| crystal | space group | case | method | remark | result |
|---|---|---|---|---|---|
| zinc-blende Si0.5Ge0.5 | - | P_Ge-V_Ge, an ordered alloy, net spin 1 μB at charge 0 and 0 μB at charge -1 | HISS | the same atoms are lower as another defect; it has rearranged away from the named sites; a lower electronic state was found; one vibration describes it poorly; such values missed their lab check | S_HR in charge state 0, from the geometry of charge state -1 33; ħΩ (charge 0, 0/-1 configuration coordinate) 13 meV; S_HR in charge state -1, from the geometry of charge state 0 22; ħΩ (charge -1, 0/-1 configuration coordinate) 12 meV; free-to-bound emission linewidth at 0 K (electron capture in charge state 0) 0.07 eV |
| product complex for the gas-phase ligand-exchange reaction ReCl5 + BH3 → ReHCl4 + BH2Cl | - | triplet | PBE0-D3(BJ)//ωB97X-D3(BJ) | not checked against measurements; strong spin-orbit coupling is left out | enthalpy at 298 K with respect to the infinitely separated reactants -122.8 kJ/mol |
| ZrN | Fm-3m | sulfur trapped by the nitrogen vacancy, S next to 6 Zr | r2SCAN meta-GGA | not checked against measurements; the lowest interstitial has a host atom off its site, which may take a high barrier to reach; in the undisturbed crystal it would dissolve less, bind to vacancies much more strongly and perhaps move faster; the small cell strains the interstitial, raising its energy | binding energy of interstitial sulfur to the vacancy excluding ZPE (positive for attraction) 5.85 eV; interstitial S–vacancy binding energy including zero-point energy (positive = attractive) 5.85 eV |
| (2×1)-reconstructed silicon (100) surface with one chlorine atom bonded to each dimer atom | - | one impact of a neutral 75 eV Ar atom, incident along the normal, aimed at a point 0.1 Å from the highest Si atom, on a line that passes 0.75 Å from Cl 1.9 Å above the top and 0.10 Å from Si at the top, slab at 0 K | r2SCAN molecular dynamics | not checked against measurements; one trajectory, not a mean | kinetic energy of the reflected argon atom 1.41 eV; final-to-initial energy ratio of scattered Ar 1.9 %; kinetic energy of the Cl ejected from the front 0.93 eV; exit angle of the Cl ejected from the front (from the normal) 52 degrees; angle of emergence of the backscattered Ar from the normal 40 °; angular deflection of the scattered argon from its initial direction 140 ° |
| the product complex of the gas-phase ligand exchange ZrF4 + GeH4 → ZrHF3 + GeH3F | - | singlet | PW6B95-D3(BJ)//ωB97X-D3(BJ) | not checked against measurements | enthalpy at 298 K with respect to the infinitely separated reactants 107.5 kJ/mol |
| diamond (C) | - | Be_C, charge +1, 3 unpaired electrons, no free-carrier scattering, 1e20 defects/cm³, 300 K, relaxation-time approximation | PBEsol (partly with r2SCAN force constants) + T-matrix and Boltzmann transport | the same calculation in r2SCAN missed its lab check on dopants that give free carriers; leaves out scattering by the defect's spin or reorientation; from a small supercell, whose images affect the defect strongly | frequency below which phonons contribute 50% of κ_L 7.2 THz; phonon mean free path ℓ at which the normalised accumulated κ is 50% 890 nm |
| In-Ga-O in the amorphous phase (In:Ga at. ratio 1:5) | - | O atom (neighbours Ga at 1.88 Å (which has 5 O), Ga at 1.91 Å (5 O), Ga at 1.95 Å (5 O)), defect-free, quenched sample 2, 1 eV broadening, energy scale calibrated to ZnO's measured peak | r2SCAN with a full core hole | such values missed their lab check; a learned potential made the glass | onset energy of the oxygen K-edge NEXAFS spectrum at the 0.25 Mb level 532.49 eV; normalized first moment of the O K-edge XAS spectrum over 528–548 eV 539.05 eV; energy of the 1st of 4 peaks in the oxygen K-edge X-ray absorption spectrum 534.1 eV; E_peak (O K-edge XAS, 2nd of 4 peaks) 536.9 eV; E_peak (O K-edge absorption, peak 3 of 4) 540.7 eV; O K-edge XANES peak energy (peak 4 of 4) 544.8 eV |
| In-Zn-O in the amorphous phase (In:Zn at. ratio 1:2) | - | Zn atom (neighbours O at 1.87, 1.91 and 1.93 Å; nearest metal Zn at 2.79 Å; 2.8 Å from the defect) at an O vacancy (charge +2; the missing O was bonded to 4 Zn; nearest metals Zn at 2.0 Å, Zn at 2.4 Å, Zn at 2.8 Å, Zn at 2.8 Å and Zn at 3.1 Å) | LAK ΔSCF on r2SCAN geometries | not checked against measurements; a learned potential made the glass; includes a lasting rearrangement of the glass; without the cell's charged background, about 0.2 eV higher per unit of positive charge | Zn 2p core-level binding energy shift relative to the Zn average in the defect-free film 0.95 eV |
| gas-phase silylation Rh(hfac)(CO)2 + SiH2Cl2 → Rh(SiHCl2)(CO)2 + Hhfac | - | Hhfac: hexafluoroacetylacetone (enol), hfac: hexafluoroacetylacetonate | r2SCAN-D4//ωB97X-D3(BJ) | not checked against measurements; an atom bridges the metal and another atom in the product | Δ_rH(298 K) 102.0 kJ/mol |
| CH3CH2O on the (0001) face of ruthenium precovered by N,N′-dimethylacetamidinate at 3.1 per nm² | - | 1.59 nm² cell, Me-amd: N,N'-dimethylacetamidinate | r2SCAN+rVV10//rev-vdW-DF2 | the same calculation in rev-vdW-DF2 missed its lab check on clean surfaces | reaction energy to form it from the gases CH4, H2O and H2 1.61 eV |
| InN | - | Y_In, neutral | r2SCAN meta-GGA | - | distance of the yttrium atom from its nominal lattice position 0.03 Å |
| 6-layer stack of BN in Ab Ca Ab Bc Ca Ab stacking | - | sites lettered from the bottom, anions in capitals | HSE06 on r2SCAN+rVV10 geometries | not checked against measurements | calculated band gap 5.3 eV |
| amorphous Si3N4 with 4.3 NH2/nm² and 4.3 NH/nm² | - | band of the Si-N stretch of NH bonded to two Si (mixed with the Si-N stretch of NH2 bonded to Si; one mode per cell) at the reacting site after the step N-H* + Hf(NMe2)4 → N-Hf(NMe2)3* + HNMe2, 1.2 nm² cell | DFT (PBEsol) | not checked against measurements; one small patch, and a learned potential made the glass; the product may have lower forms | IR intensity per cell with the field normal to the surface 0.5 km/mol |
| amorphous oxide with a metal composition of In:Ga:Zn = 5:1:6 | - | O atom (bonded to 3 In and 1 Zn; 3.38 Å from the defect) at an O vacancy with one H 2.6 Å away (charge -1; as H on metal; the missing O was bonded to 2 In and 2 Zn; the metals nearest to the vacant site are In at 1.6 Å, In at 1.9 Å, Zn at 2.6 Å, Zn at 2.7 Å and Zn at 2.9 Å) | HSE06 on r2SCAN geometries | such values missed their lab check; a learned potential made the glass; it may ionize in a larger cell; metals trap two of the electrons, and in HSE06 such forms are almost never as stable as charge +1 | ¹⁷O quadrupole coupling constant (C_Q) -1.95 MHz |
| SiO2/4H-SiC(1-100) | - | O atom (bonded to 3 Si at 1.72 to 1.84 Å; 4.8 Å from the defect's centre; 5.9 Å into the amorphous SiO2 from the other interface) at an O vacancy (charge +2; 4.6 Å into the amorphous SiO2 from the interface) in a stack | PBEsol ΔSCF on HSE06 geometries | atoms' shifts narrowly missed their lab check; one small model of the interface; atoms move off their sites | final-state relaxation component of the oxygen 1s photoemission shift from the average line inside the amorphous SiO2 before the defect is introduced -0.32 eV |
| amorphous form of Ga2O3 | - | Ga atom (with a share of the trapped electrons; neighbours O at 1.90, 1.91, 1.93 and 2.21 Å; nearest metal Ga at 2.48 Å; 1.76 Å from the defect) at an O vacancy with one H 2.6 Å away (charge -1; as H on metal; the missing O was bonded to 4 Ga; the metals nearest to the vacant site are Ga at 1.5 Å, Ga at 1.8 Å, Ga at 2.3 Å, Ga at 2.3 Å and Ga at 3.3 Å) | r2SCAN meta-GGA | such values missed their lab check; a learned potential made the glass; metals trap two of the electrons | C_Q(⁷¹Ga) -19.9 MHz; electric field gradient asymmetry parameter 0.13 |
| gaseous Mo(CO)5(PH3) | - | name: pentacarbonyl(phosphine)molybdenum | G0W0@ωB97X-D3(BJ)//ωB97X-D3(BJ) | not checked against measurements | vertical ionization energy from occupied level 1 (counted from the HOMO, degenerate levels as one) 7.9 eV; vertical ionization energy from occupied level 2 (counted from the HOMO, degenerate levels as one) 8.0 eV; vertical ionization energy from occupied level 3 (counted from the HOMO, degenerate levels as one) 11.6 eV; vertical ionization energy from occupied level 4 (counted from the HOMO, degenerate levels as one) 13.5 eV; vertical ionization energy from occupied level 5 (counted from the HOMO, degenerate levels as one) 14.4 eV; vertical ionization energy from occupied level 6 (counted from the HOMO, degenerate levels as one) 14.6 eV |
| gaseous BH2(vinyl) | - | name: vinylborane | binary-encounter-Bethe (BEB) theory on G0W0 levels//ωB97X-D3(BJ) | not checked against measurements | total ionization cross section at an incident electron energy of 100 eV 7.57 Å²; total ionization cross section at an incident electron energy of 200 eV 5.88 Å²; total ionization cross section at an incident electron energy of 500 eV 3.39 Å²; total ionization cross section at an incident electron energy of 1000 eV 2.04 Å² |
| fluorinated anatase TiO2(101) bearing F at 5.2 terminal and 5.2 bridging sites per nm² | - | C atom (bonded to H and 2 O) of intact adsorbed HCOOH, coverage 0.86 per nm² | PBEsol ΔSCF on r2SCAN+rVV10 geometries | its lab check passed, but had no case like this; less sure, as electrons probably drifted into a level that the hole pulls down | E_B(C 1s) (adsorbate-free surface E_vac = 0, calibrated to one experimental line) 295.73 eV |
| TiAlN2 | I41/amd | Os on Al's site, an ordered alloy | r2SCAN meta-GGA | - | Os Bader charge 1.04 e; atomic magnetic moment of osmium 0 μ_B; relaxation volume 3.1 Å^3; nearest Os–N separation 2.11 Å |
| GaAs | - | Os_Ga, in its lowest form at each charge | r2SCAN meta-GGA | the spin is unsure; one charge would lose its carrier to a band | E(0/-1) - E_VBM 1.04 eV; pressure coefficient of the (0/-1) charge transition level with respect to the valence band edge 8 meV/GPa; rate of change with pressure of E_C − E_T for the (0/-1) level 102 meV/GPa |
| zinc-blende ZnS(110) with 1 H2S per top Zn (⅓ dissociated into SH and H) | - | Cl atom (bonded to Zn of the surface; accepting 2 H bonds from S) of reacted HCl (split into Cl (on Zn) and H (on S)), coverage 0.82 per nm² | r2SCAN ΔSCF on r2SCAN+rVV10 geometries | its lab check passed, but had no case like this; the surface is metastable, as it has a lower form; other products may be lower | E_B(Cl 2p3/2) (adsorbate-free surface E_vac = 0, calibrated to one experimental line) 202.85 eV |
| rutile MgF2 | - | Ir_Mg | HSE06 hybrid DFT | spin-orbit coupling matters here, and is left out; less sure for a partly filled d or f shell; a charge may not be stable; the host's gap may be too narrow | E(-2/-3) - E_VBM 9.39 eV; E_CBM - E(-2/-3) 0.08 eV |
| AlN | F-43m | in tension along [111], other stresses relaxed | r2SCAN meta-GGA | - | transverse strain perpendicular to the loading direction and to [1-10] at 1% tensile strain -0.1 %; transverse strain perpendicular to the loading direction and to [1-10] at 2.5% tensile strain -0.3 %; transverse strain perpendicular to the loading direction and to [1-10] at 5% tensile strain -0.6 %; transverse strain perpendicular to the loading direction and to [1-10] at 7.5% tensile strain -0.7 %; transverse strain perpendicular to the loading direction and to [1-10] at 10% tensile strain -0.9 %; transverse strain perpendicular to the loading direction and to [1-10] at 12.5% tensile strain -0.9 % |